Calculated properties

HfAuIn [#216]; LDA; hole mass (harmonic mean over directions): 0.538 m_e